Computed values

formula	symmetry	method	volume per atom [Å^3/atom]
HgZn2NpO6	P-1	r2SCAN	15